Formula	Symmetry	System	Theory	Ground-state Bader charge of Na [e]
zinc-blende cadmium telluride	F-43m	sodium substituting for cadmium paired with a vacancy on the tellurium sublattice, charge -1, atom: Na with 3 Te at 3.04 to 3.07 Å and 2 Cd at 3.53 Å, part of the defect	r2SCAN meta-GGA	0.83